{"formula": "orthorhombic Sr₂Ta₂O₇ (010)/cubic Ge (110) stack", "xc": "r²SCAN+rVV10", "work of separation (WoS) [J m⁻²]": 0.68, "smallest cross-interface atomic separation [Å]": 2.10, "dipole potential step across the interface [eV]": -1.47}
{"formula": "hexagonal Nb₃Te₄ (10-10)/rhombohedral Ba₃W₂O₉ (11-20) stack", "xc": "r²SCAN+rVV10", "smallest cross-interface atomic separation [Å]": 1.83, "dipole potential step across the interface [eV]": 2.60}
{"formula": "Ibam V6Si5(010) on I4/mmm Ba4Sb2O(001)", "xc": "r²SCAN+rVV10", "smallest cross-interface atomic separation [Å]": 2.90, "dipole potential step across the interface [eV]": 2.14}
{"formula": "ZnTe (110)/WB₂ interface", "xc": "r2SCAN meta-GGA", "interfacial energy [J m⁻²]": 2.02}